First-principles data

r²SCAN gives dizinc titanate (space group Fd-3m) a centroid of the Zn-projected phonon DOS of 175 cm-1, a centroid of the Ti-projected phonon DOS of 364 cm-1 and a centroid of the O-projected phonon DOS of 415 cm-1.

r2SCAN+rVV10 predicts that GaSbO3 (space group R-3) has a centroid of the Ga-projected phonon DOS of 240 cm-1, a centroid of the Sb-projected phonon DOS of 175 cm-1 and a centroid of the O-projected phonon DOS of 457 cm-1.

r²SCAN predicts that La2MgPdO6 (space group P2_1/c) has a centroid of the La-projected phonon DOS of 130 cm-1, a centroid of the Mg-projected phonon DOS of 344 cm-1, a centroid of the Pd-projected phonon DOS of 272 cm-1 and a centroid of the O-projected phonon DOS of 403 cm-1.

r²SCAN predicts that CaMg3O4 (space group Cmmm) has a centroid of the Ca-projected phonon DOS of 298 cm-1, a centroid of the Mg-projected phonon DOS of 310 cm-1 and a centroid of the O-projected phonon DOS of 410 cm-1.

r²SCAN gives CuGePS (space group R3m) an average phonon frequency ⟨ω⟩ of 230 cm-1, a T_D derived from the average phonon frequency of 441 K, a largest gap in the phonon spectrum of 28 cm-1, a zero-point vibrational energy (ZPVE) of 42.8 meV per atom and a c_v at 298 K of 0.444 J/g·K.

r²SCAN predicts that ordered ZnSe0.2S0.8 (space group P3m1) has a centroid of the Zn-projected phonon DOS of 150 cm-1, a centroid of the Se-projected phonon DOS of 169 cm-1 and a centroid of the S-projected phonon DOS of 269 cm-1.

r²SCAN predicts that palladium monoselenide (space group P4_2/m) has an average phonon frequency ⟨ω⟩ of 164 cm-1, a T_D derived from the average phonon frequency of 315 K, a largest gap in the phonon spectrum of 0 cm-1, a zero-point vibrational energy (ZPVE) of 30.5 meV per atom and a c_v at 298 K of 0.253 J/g·K.

r²SCAN predicts that CuIn5S8 (space group C2) has a centroid of the Cu-projected phonon DOS of 106 cm-1, a centroid of the In-projected phonon DOS of 123 cm-1 and a centroid of the S-projected phonon DOS of 245 cm-1.

r²SCAN gives BaH2SiP4O14 (space group P-1) a centroid of the Ba-projected phonon DOS of 85 cm-1, a centroid of the H-projected phonon DOS of 1534 cm-1, a centroid of the Si-projected phonon DOS of 510 cm-1, a centroid of the P-projected phonon DOS of 651 cm-1 and a centroid of the O-projected phonon DOS of 543 cm-1.

r2SCAN+rVV10 gives LiTcO4·3H2O (space group P6_3mc) a centroid of the Li-projected phonon DOS of 347 cm-1, a centroid of the Tc-projected phonon DOS of 296 cm-1, a centroid of the O-projected phonon DOS of 412 cm-1 and a centroid of the H-projected phonon DOS of 1681 cm-1.

r2SCAN+rVV10 gives CdSnSb2 (space group I-42d) an average phonon frequency ⟨ω⟩ of 114 cm-1, a T_D derived from the average phonon frequency of 219 K, a largest gap in the phonon spectrum of 10 cm-1, a zero-point vibrational energy (ZPVE) of 21.3 meV per atom and a c_v at 298 K of 0.204 J/g·K.

r²SCAN gives fluorite-type cobalt disilicide a centroid of the Co-projected phonon DOS of 247 cm-1 and a centroid of the Si-projected phonon DOS of 316 cm-1.

r²SCAN predicts that scheelite-type silver(I) perrhenate has a centroid of the Ag-projected phonon DOS of 74 cm-1, a centroid of the Re-projected phonon DOS of 189 cm-1 and a centroid of the O-projected phonon DOS of 454 cm-1.

r²SCAN predicts that Cs2LuF5 (space group C2/m) has a centroid of the Cs-projected phonon DOS of 64 cm-1, a centroid of the Lu-projected phonon DOS of 135 cm-1 and a centroid of the F-projected phonon DOS of 230 cm-1.

r2SCAN+U predicts that Ba2YWO6 (space group P42/m) has a centroid of the Ba-projected phonon DOS of 93 cm-1, a centroid of the Y-projected phonon DOS of 211 cm-1, a centroid of the W-projected phonon DOS of 187 cm-1 and a centroid of the O-projected phonon DOS of 369 cm-1.

r²SCAN predicts that CaAgP (space group P-62m) has an average phonon frequency ⟨ω⟩ of 166 cm-1, a T_D derived from the average phonon frequency of 319 K, a largest gap in the phonon spectrum of 0 cm-1, a zero-point vibrational energy (ZPVE) of 30.9 meV per atom and a c_v at 298 K of 0.393 J/g·K.